According to r2SCAN+U, CaNi3(CO3)4 (space group R32) has a G of 46 GPa and a Young's modulus of elasticity of 124 GPa.
According to DFT (r2SCAN), Cu2InAlSe2S2 (space group P1) has a G of 29 GPa and a Young's modulus of elasticity of 77 GPa.
According to DFT (r2SCAN), cubic SnRh2Mg (space group Fm-3m, no. 225) has a magnetic moment per atom of 0.00 Bohr magnetons per atom.
According to DFT (r2SCAN), orthorhombic AgPS (space group Pnma, no. 62) has a G of 19 GPa and a Young's modulus of elasticity of 51 GPa.
According to r2SCAN+U with independent particles and r2SCAN+U's gap, Ti2VO4 (space group Fdd2) has a variation of the optical absorption onset with polarisation of 0.52 eV, an IPA optical dielectric constant of 7.48, an optical absorption coefficient α at 589 nm of 21.11 per μm and a maximum theoretical power conversion efficiency (PCE) of a solar absorber layer 50 nm thick of 8.7 %.
According to r2SCAN+rVV10, the (20-1) surface of Al2Se5 (space group C2/m) has an E_vac − E_VBM of 5.60 eV.
According to r2SCAN+rVV10, FeAsS (space group P21/c) has a ΔHf of -0.41 eV atom⁻¹.
At the r2SCAN+rVV10 level, the (101) face of tetragonal SnAl4Sb2Se (space group I-42m, no. 121) shows a γ_surf of 0.77 J/m2.
At the r2SCAN+rVV10 level, tetragonal Ga4SiSb2Te (space group I-42m, no. 121) shows a lattice contribution to the thermal conductivity along a at 300 K (Boltzmann transport, r2SCAN functional) of 13.93 W/(m·K), a κph(300 K) parallel to b from the Peierls–Boltzmann equation at the r²SCAN level of 13.93 W/(m·K), a lattice thermal conductivity along the c axis at 300 K (BTE, r2SCAN) of 11.93 W/(m·K), a phonon mean-free-path at a normalised accumulated thermal conductivity of 0.5 at 300 K (Peierls–Boltzmann equation, r²SCAN) of 128.5 nm, a κL (avg., isotopically pure, 300 K, r2SCAN-BTE) of 13.60 W/(m·K) and a r2SCAN BTE 4ph share of heat-carrying phonon scattering at T = 300 K of 11.9 %.
At the hybrid DFT (HSE06) level, tetragonal CdCu2SiS4 (space group I-42m, no. 121) shows a magnetic moment per atom of 0.00 Bohr magnetons per atom.
According to hybrid DFT (HSE06), orthorhombic WHoB4 (space group Pbam, no. 55) (remark: 4f levels left out) has a calculated band gap Eg of 0.40 eV.
At the r2SCAN+rVV10 level, the (100) face of tetragonal WTa4 (space group I4/m, no. 87) shows a γ_surf of 3.25 J/m2.
At the DFT (r2SCAN) level, trigonal Zn4MgTe5 (space group P3m1, no. 156) shows a compression modulus of 46 GPa.
At the Slack's formula on r2SCAN's elastic constants level, triclinic MgS2O7 (space group P-1, no. 2) shows a Slack-model lattice thermal conductivity κL at 300 K of 1.87 W/(m·K).
According to DFT (r2SCAN), MgGe(BO3)2 (space group R-3) has a LTC in the direction of easiest heat flow at 300 K from the phonon Boltzmann equation at the r2SCAN level of 22.30 W/(m·K).
According to DFT (PBEsol), the (10-11) surface of Ni3InGa2 (space group P6/mmm) (no spin) has a γ_surf of 1.70 J/m2.